Computed values

beta-tridymite SiO2 [P63/mmc] (+1.2% uniaxial strain along [11-20]) was studied in LAK, where its conduction-band effective mass equals 0.60 m₀. Experimentally, SiO2 (amorphous) has an electron mass of 0.5 m_e (film, tunnelling effective mass, thermally grown thin oxide, Fowler-Nordheim tunnelling).

Cs2Pb2Cl3Br3 [P-4m2, #115] ((001)-plane biaxial strain: +2%, cell clamped out of plane) was studied in optB88-vdW, where its conduction-band effective mass equals 0.24 m₀.